DFT results

With r2SCAN+rVV10, we obtain for AgCl7Ta (space group No. 11) (remark: the magnetic order is undecided) a net magnetic moment of 0.11 μB/atom.
With DFT (PBE), we obtain for YFe4 (space group I4/mmm) a net magnetic moment of 0.00 μB/atom.